Q: What does DFT-LDA give for PbCdI4 (space group R-3m)?
A: The lowest optical-branch frequency at the BZ center (negative for an imaginary mode) is 16.09 1/cm.

Q: What does PET-OMAD-S (machine-learned potential) give for Li4Rh2HgSi (space group R3m)?
A: The lowest optical-branch frequency at the BZ center (negative for an imaginary mode) is 64.24 1/cm.

Task: estimate the MACE-MPA-0 (machine-learned potential) result for IrPtNi6Si8 (space group Pm).
Answer: lowest optical-branch frequency at the BZ center (negative for an imaginary mode) 70.42 1/cm

Q: What does PET-OMat-S (machine-learned potential) give for HfTaNb2N4 (space group P2/m)?
A: The lowest optical-branch frequency at the BZ center (negative for an imaginary mode) is -184.2 1/cm.

Q: What does MACE-MPA-0 (machine-learned potential) give for CaPbTi2O6 (space group Pmm2) (remark: doubtful: it relaxed to a cell whose proportions differ from the given one's by over 8%)?
A: The lowest optical-branch frequency at the BZ center (negative for an imaginary mode) is 76.81 1/cm.

Q: What does GGA-PBEsol give for fluorite-type CoSi2 (space group Fm-3m)?
A: The lowest optical-branch frequency at the BZ center (negative for an imaginary mode) is 341.3 1/cm.

Task: estimate the SevenNet-0 (machine-learned potential) result for Li4FeF7 (space group F-43m).
Answer: lowest optical-branch frequency at the BZ center (negative for an imaginary mode) 80.04 1/cm

Task: estimate the PET-OMat-S (machine-learned potential) result for Ga4AlP2Bi3 (space group R3m).
Answer: lowest optical-branch frequency at the BZ center (negative for an imaginary mode) 25.73 1/cm